Calculated properties

Compound, Symmetry, Case, Method, Remark, Result
MgV2O5, No. 63, "Cd_{V} defect, 12.5% Cd-doped", AM05, -, net magnetic moment of the simulation cell (spin only) 5 Bohr magnetons; largest local magnetic moment (spin contribution) 0.886 Bohr magnetons
InSbS3, C2/m, "sheet, 1 layer", r2SCAN+D3(BJ)-ATM, -, formation enthalpy -0.49 eV atom⁻¹
TiAlV2C4, No. 12, -, DFT-PBEsol, without LO-TO splitting, maximum zone-center phonon frequency (no LO-TO splitting) 756 cm⁻¹
ordered Hg0.5Zn0.5Se0.25Te0.75, No. 115, "As_{Te} defect (next to 2 Hg and 2 Zn), 1 in every 12 substituted", DFT (LDA), doubtful: it includes the strain energy of another functional's geometry, ΔE_sub 0.77 eV